Simulation summary

Compound	Space group	Case	Theory	Remark	Result
CsAgSe	P4/nmm	-	DFT (r2SCAN)	-	computed bandgap 1.18 eV
MgCdSc8Zr2	I4/mmm	+1.6% biaxial strain in the (110) plane, other dimensions held	PET-OMat-S (machine-learned potential)	without LO-TO splitting	highest optical phonon frequency at Γ 229 cm-1
PtNi5	Cmmm	on the lattice of CoNi5	EAM (force field)	without LO-TO splitting	highest optical phonon frequency at Γ 317 cm-1
Ga5PAs2Sb2	R3m, #160	-	PET-OMAD-S (machine-learned potential)	-	enthalpy of formation -0.21 eV/atom